Computed values

| Compound | Symmetry | Theory | Volume per atom [A^3/atom] |
|---|---|---|---|
| Ni8Si2P | C2/m | r²SCAN | 10.8 |
| Cs2MgInSb2 | Ibam | r²SCAN+rVV10 | 37.5 |
| Na2MgHf2Te6 | C2/m | r²SCAN+rVV10 | 30.3 |
| LaY2Al6 | P6/mmm | r²SCAN | 22.1 |
| C16H18BrNO2 | P21 | r²SCAN+rVV10 | 9.4 |
| C13H10ClI2N | C2/c | r²SCAN+rVV10 | 12.5 |
| MgRhSi2 | Cmcm | r²SCAN | 15.1 |
| AgZnGaAl2 | P21/m | r²SCAN | 16.9 |
| antiperovskite Tb3AlC | - | r²SCAN | 23.6 |
| La7Pd3 | P6_3mc | r²SCAN | 30.8 |
| K6NbAs4 | P6_3mc | r²SCAN+rVV10 | 34.2 |
| Am2O2(CO3) | Cmcm | r²SCAN | 13.4 |
| Y5Ag2Ga2 | Cmce | r²SCAN | 25.4 |
| Ni3Co3Te8 | R-3m | r²SCAN | 21.1 |
| Ti2Fe3Zn | P63/mmc | r²SCAN | 13.4 |
| KCo5Se8 | C2/m | r²SCAN | 18.8 |